First-principles data

## Rh₂InSn(100) surface (I4/mmm), 8.7 Å film
r2SCAN results
DOS within ~0.2 eV of EF: 0.543 states/eV per atom

## Ti₅Te₄(110) surface (I4/m), 7.1 Å film
r2SCAN results
DOS within ~0.2 eV of EF: 0.729 states/eV per atom

## HfZrAsP (R3m)
r2SCAN results
DOS within ~0.2 eV of EF: 0.138 states/eV per atom

## TaNi3 (R-3m), (0001) surface, 6.4 Å film
PBEsol results
DOS within ~0.2 eV of EF: 0.663 states/eV per atom